First-principles data

| compound | space group | system | functional | remark | result |
|---|---|---|---|---|---|
| Cu2InAlO4 | P-3m1 | +1.6% biaxial strain in the (0001) plane, other dimensions held | RPBE | doubtful | hole mass (harmonic mean over directions) 3.294 m_e |
| strontium niobium oxide SrNb2O6 | P4/mmm | +0.75% (001) biaxial strain | DFT-r2SCAN | doubtful | hole mass (harmonic mean over directions) 1.460 m_e |
| Mg2ZnSSe2 | I-4m2 | - | DFT-PBEsol | - | hole mass (harmonic mean over directions) 0.450 m_e |
| B6N5P | R3 | ε_biax = -3.6% in the (0001) plane, all other strains zero | revPBE | - | hole mass (harmonic mean over directions) 0.755 m_e |
| cesium barium iodide CsBaI3 | Pm-3m | - | DFT-PBEsol | doubtful | hole mass (harmonic mean over directions) 1.622 m_e |
| cesium thallium chloride CsTlCl3 | Fm-3m | - | DFT-r2SCAN | - | hole mass (harmonic mean over directions) 0.613 m_e |
| rocksalt BrRb | - | pressurized to 3 GPa | revTPSS | - | hole mass (harmonic mean over directions) 1.228 m_e |
| SnWO5 | Pmn21 | -1.5% uniaxial strain along [100] | DFT-PBE | - | hole mass (harmonic mean over directions) 2.438 m_e; energy relative to the unstrained cell 2.444 meV/atom; uniaxial stress, positive in tension -3.452 GPa |
| cesium titanium tin chloride Cs4TiSnCl12 | P4/mmm | - | AM05 | doubtful | hole mass (harmonic mean over directions) 2.371 m_e |
| ordered Sc0.5In0.5N | P-3m1 | - | DFT (LDA) | - | hole mass (harmonic mean over directions) 0.399 m_e |
| indium aluminum oxide InAlO3 | R3c | - | revPBE | doubtful | hole mass (harmonic mean over directions) 2.629 m_e |
| ordered W0.5Mo0.5O3 | P4cc | under uniaxial strain of +0.75% in the [001] direction | AM05 | doubtful | hole mass (harmonic mean over directions) 1.786 m_e |